Compound, Method, Remark, Reaction enthalpy Δ_rH at T = 298 K [kJ/mol]
the gas-phase reaction SiH2I2 → SiI2 + H2, optB88-vdW//PBE0-D3(BJ), not checked against measurements, 108.2